{"compound": "Ti at the Σ27 (115) symmetric tilt grain boundary (tilt axis [1-10]) in fcc Cu", "system": "substitutional at a Cu site 2.0 Å from the GB plane, one solute per 1.00 nm²", "method": "r²SCAN", "remark": "this method missed its lab check", "segregation energy ΔE_seg from a bulk Cu substitutional site (negative if bound) [eV]": -0.08}